DFT results

compound  symmetry  method  result
Cd$_2$SnBr$_6$  P$\bar{3}$1m  r²SCAN  pressure derivative of the average refractive index (dn/dP) 15.46 10⁻³ per GPa; maximum stress-optic coefficient 49.83 per TPa; maximum acousto-optical figure of merit n⁶p²/(ρv³) for longitudinal sound waves 22.84 10⁻¹⁵ s³/kg; highest value of the Brillouin figure n⁷p²/(ρv) 461.4 10⁻⁹ m² s/kg
Mg(CN)$_2$  P$\bar{4}$3m  r²SCAN  pressure derivative of the average refractive index (dn/dP) 6.05 10⁻³ per GPa; maximum acousto-optical figure of merit n⁶p²/(ρv³) for longitudinal sound waves 1.39 10⁻¹⁵ s³/kg; highest value of the Brillouin figure n⁷p²/(ρv) 66.9 10⁻⁹ m² s/kg
Na$_2$HgSiS$_4$  I$\bar{4}$  r2SCAN+rVV10  pressure derivative of the average refractive index (dn/dP) 13.41 10⁻³ per GPa; maximum acousto-optical figure of merit n⁶p²/(ρv³) for longitudinal sound waves 11.6 10⁻¹⁵ s³/kg; highest value of the Brillouin figure n⁷p²/(ρv) 215.7 10⁻⁹ m² s/kg
KNaO  P4/nmm  r²SCAN  pressure derivative of the average refractive index (dn/dP) -2.95 10⁻³ per GPa; maximum stress-optic coefficient 5.79 per TPa; maximum acousto-optical figure of merit n⁶p²/(ρv³) for longitudinal sound waves 1.09 10⁻¹⁵ s³/kg; highest value of the Brillouin figure n⁷p²/(ρv) 17.2 10⁻⁹ m² s/kg
Rb2Tl2GeO4  P21/c  r2SCAN+rVV10  pressure derivative of the average refractive index (dn/dP) 42.25 10⁻³ per GPa; highest value of the Brillouin figure n⁷p²/(ρv) 611.7 10⁻⁹ m² s/kg
delafossite CuRhO$_2$  -  r²SCAN  pressure derivative of the average refractive index (dn/dP) -0.37 10⁻³ per GPa; maximum stress-optic coefficient 22.85 per TPa; maximum acousto-optical figure of merit n⁶p²/(ρv³) for longitudinal sound waves 9.36 10⁻¹⁵ s³/kg; highest value of the Brillouin figure n⁷p²/(ρv) 347.9 10⁻⁹ m² s/kg
Zn2PCl  Pmc21  r2SCAN+rVV10  pressure derivative of the average refractive index (dn/dP) 10.92 10⁻³ per GPa; maximum stress-optic coefficient 26 per TPa; maximum acousto-optical figure of merit n⁶p²/(ρv³) for longitudinal sound waves 9.64 10⁻¹⁵ s³/kg; highest value of the Brillouin figure n⁷p²/(ρv) 376.4 10⁻⁹ m² s/kg
KAlSiTe4  P4/nbm  r2SCAN+rVV10  pressure derivative of the average refractive index (dn/dP) 112.57 10⁻³ per GPa; maximum stress-optic coefficient 79.89 per TPa; maximum acousto-optical figure of merit n⁶p²/(ρv³) for longitudinal sound waves 338.75 10⁻¹⁵ s³/kg; highest value of the Brillouin figure n⁷p²/(ρv) 4010 10⁻⁹ m² s/kg
Sr$_2$H$_2$IBr  P4mm  r2SCAN+rVV10  pressure derivative of the average refractive index (dn/dP) 23.72 10⁻³ per GPa; maximum stress-optic coefficient 8.15 per TPa; maximum acousto-optical figure of merit n⁶p²/(ρv³) for longitudinal sound waves 37.8 10⁻¹⁵ s³/kg; highest value of the Brillouin figure n⁷p²/(ρv) 299.5 10⁻⁹ m² s/kg
K$_2$WO$_4$  C2/m  r2SCAN+rVV10  pressure derivative of the average refractive index (dn/dP) 14.20 10⁻³ per GPa; maximum acousto-optical figure of merit n⁶p²/(ρv³) for longitudinal sound waves 9.40 10⁻¹⁵ s³/kg; highest value of the Brillouin figure n⁷p²/(ρv) 144.2 10⁻⁹ m² s/kg
LiNO3  R-3c  r2SCAN+rVV10  pressure derivative of the average refractive index (dn/dP) 8.71 10⁻³ per GPa; maximum stress-optic coefficient 5 per TPa; maximum acousto-optical figure of merit n⁶p²/(ρv³) for longitudinal sound waves 3.07 10⁻¹⁵ s³/kg; highest value of the Brillouin figure n⁷p²/(ρv) 173.2 10⁻⁹ m² s/kg
KI$_5$O$_{13}$  C2  r2SCAN+rVV10  pressure derivative of the average refractive index (dn/dP) 40.50 10⁻³ per GPa; maximum stress-optic coefficient 26.73 per TPa; maximum acousto-optical figure of merit n⁶p²/(ρv³) for longitudinal sound waves 67.7 10⁻¹⁵ s³/kg; highest value of the Brillouin figure n⁷p²/(ρv) 788.1 10⁻⁹ m² s/kg
K$_2$NaBP$_2$  C2/m  r2SCAN+rVV10  pressure derivative of the average refractive index (dn/dP) 17.32 10⁻³ per GPa; maximum stress-optic coefficient 102.2 per TPa; maximum acousto-optical figure of merit n⁶p²/(ρv³) for longitudinal sound waves 32.34 10⁻¹⁵ s³/kg; highest value of the Brillouin figure n⁷p²/(ρv) 1360.2 10⁻⁹ m² s/kg
NaTaXe2Cl6  Fm-3m  r2SCAN+rVV10  pressure derivative of the average refractive index (dn/dP) 58.52 10⁻³ per GPa; maximum acousto-optical figure of merit n⁶p²/(ρv³) for longitudinal sound waves 81.41 10⁻¹⁵ s³/kg; highest value of the Brillouin figure n⁷p²/(ρv) 571.4 10⁻⁹ m² s/kg
Cs2MgH4  I4/mmm  r2SCAN+rVV10  pressure derivative of the average refractive index (dn/dP) 27.52 10⁻³ per GPa; maximum stress-optic coefficient 8.08 per TPa; maximum acousto-optical figure of merit n⁶p²/(ρv³) for longitudinal sound waves 19.24 10⁻¹⁵ s³/kg; highest value of the Brillouin figure n⁷p²/(ρv) 225 10⁻⁹ m² s/kg
Li2In2SiSe4  Ibam  r2SCAN+rVV10  pressure derivative of the average refractive index (dn/dP) 72.10 10⁻³ per GPa; maximum stress-optic coefficient 86.22 per TPa; maximum acousto-optical figure of merit n⁶p²/(ρv³) for longitudinal sound waves 272.9 10⁻¹⁵ s³/kg; highest value of the Brillouin figure n⁷p²/(ρv) 2675 10⁻⁹ m² s/kg
KMgSb  P4/nmm  r2SCAN+rVV10  pressure derivative of the average refractive index (dn/dP) -4.25 10⁻³ per GPa; maximum stress-optic coefficient 30.71 per TPa; maximum acousto-optical figure of merit n⁶p²/(ρv³) for longitudinal sound waves 18.7 10⁻¹⁵ s³/kg; highest value of the Brillouin figure n⁷p²/(ρv) 71.0 10⁻⁹ m² s/kg
Cs$_2$HgI$_2$F$_2$  I4/mmm  r2SCAN+rVV10  pressure derivative of the average refractive index (dn/dP) 40.96 10⁻³ per GPa; maximum acousto-optical figure of merit n⁶p²/(ρv³) for longitudinal sound waves 109.3 10⁻¹⁵ s³/kg; highest value of the Brillouin figure n⁷p²/(ρv) 533.5 10⁻⁹ m² s/kg
Ca$_3$As$_2$  Pbcn  r²SCAN  pressure derivative of the average refractive index (dn/dP) 3.44 10⁻³ per GPa; maximum stress-optic coefficient 12.19 per TPa; maximum acousto-optical figure of merit n⁶p²/(ρv³) for longitudinal sound waves 3.69 10⁻¹⁵ s³/kg; highest value of the Brillouin figure n⁷p²/(ρv) 83.3 10⁻⁹ m² s/kg
Ba$_2$P$_2$S$_6$  P2$_1$/c  r2SCAN+rVV10  pressure derivative of the average refractive index (dn/dP) 46.61 10⁻³ per GPa; maximum stress-optic coefficient 17.76 per TPa; maximum acousto-optical figure of merit n⁶p²/(ρv³) for longitudinal sound waves 87.5 10⁻¹⁵ s³/kg; highest value of the Brillouin figure n⁷p²/(ρv) 1602.5 10⁻⁹ m² s/kg
pyrite-type ZnS$_2$  -  r2SCAN+rVV10  pressure derivative of the average refractive index (dn/dP) 7.64 10⁻³ per GPa; maximum stress-optic coefficient 9.94 per TPa; maximum acousto-optical figure of merit n⁶p²/(ρv³) for longitudinal sound waves 6.26 10⁻¹⁵ s³/kg; highest value of the Brillouin figure n⁷p²/(ρv) 328 10⁻⁹ m² s/kg
KIBr2Cl2  I4cm  r2SCAN+rVV10  pressure derivative of the average refractive index (dn/dP) 70.70 10⁻³ per GPa; maximum stress-optic coefficient 92.95 per TPa; maximum acousto-optical figure of merit n⁶p²/(ρv³) for longitudinal sound waves 555.15 10⁻¹⁵ s³/kg; highest value of the Brillouin figure n⁷p²/(ρv) 2157 10⁻⁹ m² s/kg
SrSiH$_6$  R$\bar{3}$  r2SCAN+rVV10  pressure derivative of the average refractive index (dn/dP) 14.64 10⁻³ per GPa; maximum stress-optic coefficient 8.69 per TPa; maximum acousto-optical figure of merit n⁶p²/(ρv³) for longitudinal sound waves 5.66 10⁻¹⁵ s³/kg; highest value of the Brillouin figure n⁷p²/(ρv) 296 10⁻⁹ m² s/kg
KNa$_7$Be$_4$I$_{16}$  Pm  r²SCAN  pressure derivative of the average refractive index (dn/dP) 49.76 10⁻³ per GPa; maximum stress-optic coefficient 17.47 per TPa; maximum acousto-optical figure of merit n⁶p²/(ρv³) for longitudinal sound waves 72.27 10⁻¹⁵ s³/kg; highest value of the Brillouin figure n⁷p²/(ρv) 347.8 10⁻⁹ m² s/kg
RbCl$_3$  I4/mcm  r²SCAN  pressure derivative of the average refractive index (dn/dP) 77.40 10⁻³ per GPa; maximum acousto-optical figure of merit n⁶p²/(ρv³) for longitudinal sound waves 282.44 10⁻¹⁵ s³/kg; highest value of the Brillouin figure n⁷p²/(ρv) 4973.7 10⁻⁹ m² s/kg
PbCdF6  R-3  r²SCAN  pressure derivative of the average refractive index (dn/dP) 24.87 10⁻³ per GPa; maximum stress-optic coefficient 19.3 per TPa; maximum acousto-optical figure of merit n⁶p²/(ρv³) for longitudinal sound waves 19.09 10⁻¹⁵ s³/kg
BiPO4  I41/amd  r2SCAN+rVV10  pressure derivative of the average refractive index (dn/dP) -0.29 10⁻³ per GPa; maximum stress-optic coefficient 73.6 per TPa; maximum acousto-optical figure of merit n⁶p²/(ρv³) for longitudinal sound waves 1.47 10⁻¹⁵ s³/kg; highest value of the Brillouin figure n⁷p²/(ρv) 60.8 10⁻⁹ m² s/kg
Tl$_4$ZnCl$_6$  Pmn2$_1$  r2SCAN+rVV10  pressure derivative of the average refractive index (dn/dP) 61.93 10⁻³ per GPa; maximum stress-optic coefficient 26.4 per TPa; maximum acousto-optical figure of merit n⁶p²/(ρv³) for longitudinal sound waves 150.6 10⁻¹⁵ s³/kg; highest value of the Brillouin figure n⁷p²/(ρv) 821.2 10⁻⁹ m² s/kg
CsSrPS$_4$  Pnma  r2SCAN+rVV10  pressure derivative of the average refractive index (dn/dP) 49.31 10⁻³ per GPa; maximum stress-optic coefficient 19.07 per TPa; maximum acousto-optical figure of merit n⁶p²/(ρv³) for longitudinal sound waves 70.1 10⁻¹⁵ s³/kg; highest value of the Brillouin figure n⁷p²/(ρv) 1020.6 10⁻⁹ m² s/kg
CsNaSb$_2$S$_4$  P2/c  r2SCAN+rVV10  pressure derivative of the average refractive index (dn/dP) 63.47 10⁻³ per GPa; maximum acousto-optical figure of merit n⁶p²/(ρv³) for longitudinal sound waves 176.59 10⁻¹⁵ s³/kg; highest value of the Brillouin figure n⁷p²/(ρv) 3161.5 10⁻⁹ m² s/kg
LaBi2O4Cl  P4/mmm  r²SCAN  pressure derivative of the average refractive index (dn/dP) 10.97 10⁻³ per GPa; maximum stress-optic coefficient 20.57 per TPa; maximum acousto-optical figure of merit n⁶p²/(ρv³) for longitudinal sound waves 20.1 10⁻¹⁵ s³/kg
MgHgCr$_2$O$_8$  C2/m  r2SCAN+rVV10  pressure derivative of the average refractive index (dn/dP) 12.46 10⁻³ per GPa; maximum stress-optic coefficient 87.99 per TPa; maximum acousto-optical figure of merit n⁶p²/(ρv³) for longitudinal sound waves 30.7 10⁻¹⁵ s³/kg; highest value of the Brillouin figure n⁷p²/(ρv) 964 10⁻⁹ m² s/kg